Calculated properties

- decomposition of adsorbed CHCHCHCCCO to adsorbed CHCHCHCC and adsorbed CO on the Ru(10-11) surface: rev-vdW-DF2 (remark: this method missed its lab check) activation energy from the adsorbed reactant 0.37 eV
- GaMe3 adsorbed on amorphous Al2O3 with 7.2 F per nm², coverage 0.90 per nm², reacted: split into GaC2H6 (on F) and CH3 (on Al), 1 Ga-C bond opened: HSE06-D3//r2SCAN+rVV10 (remark: not checked against measurements; one small patch, and a learned potential made the glass; the surface is metastable, as it has a lower form; other products may be lower) adsorption energy of the reacted state relative to the gas-phase molecule (negative if exothermic) -1.12 eV
- the aqueous cleavage of the Ge-Ge bond of GeH2(GeH3)-GeH3 (a cluster model of germanium) by water (helped by NH3), 3 further explicit waters, etchant at 1 mol/L, direct path with no adduct: r2SCAN-D4/SMD//B3LYP-D4 (remark: this method missed its lab check; ωB97M-V's barriers for Ge and SiGe are far above those from measured etch rates) Δ‡G at 25 °C (greatest increase from the reactants or any preceding local minimum) 129.1 kJ/mol, decadic logarithm of the Eyring–Polanyi rate per bond in s⁻¹ at 25 °C with etchant at 1 mol dm⁻³ -9.8
- surface step MoF5* + Al* → MoF4* + AlF* on the (110) face of molybdenum: optB88-vdW//rev-vdW-DF2 (remark: the same calculation in rev-vdW-DF2 missed its lab check; only an estimate, as no saddle converged) activation barrier with respect to the separately adsorbed reactants 0.33 eV
- amorphous InGaZnO4 (a-InGaZnO4), Zn atom (bonded to 4 O; 3.07 Å from the defect) at an O vacancy holding two H (charge +2; as one H on metal and a hydroxyl; the missing O was bonded to 1 In and 2 Ga; nearest metals Ga at 1.9 Å, Ga at 2.1 Å, In at 2.3 Å, Zn at 2.9 Å and Zn at 3.1 Å): HSE06 on r2SCAN geometries (remark: such values missed their lab check; a learned potential made the glass; includes a lasting rearrangement of the glass) zinc-67 quadrupolar coupling C_Q -26.1 MHz
- 4H-SiC(000-1) with bilayer-height steps and H termination away from the reaction site, reaction NH3(g) → NH2* + H* (dissociative adsorption) at two neighbouring atoms of a step's edge (bare Si and bare Si), cell cross-section 2.62 nm² parallel to the surface: rev-vdW-DF2//r2SCAN+rVV10 (remark: not checked against measurements; a structure isn't fully relaxed; its electronic state is in doubt) E_ads before reaction (negative = bound) -1.27 eV, reaction energy relative to the separated reactants -3.41 eV
- amorphous oxide of In and Zn in the atomic ratio 1:1, In atom (bonded to 5 O; 3.98 Å from the defect) at interstitial H (charge -1; as H on metal; nearest metals In at 1.8 Å, Zn at 2.3 Å, Zn at 2.7 Å, Zn at 2.9 Å and Zn at 3.0 Å): HSE06 on r2SCAN geometries (remark: such values missed their lab check, which had only other elements; a learned potential made the glass; usually not the lowest form at this charge; includes a lasting rearrangement of the glass) ¹¹⁵In quadrupole coupling C_Q (eQV_zz/h) 213 MHz
- the gas-phase reaction SnMe2(OMe)2 → SnMe(OMe)2 + Me: a collision-limit estimate on ωB97M-V//PBE0-D3(BJ) (remark: not checked against measurements) upper-bound log10 k(p→∞) at 200 °C, with k in s⁻¹ -13.0, upper-bound log10 k(p→∞) at 300 °C, with k in s⁻¹ -7.4, upper-bound log10 k(p→∞) at 400 °C, with k in s⁻¹ -3.5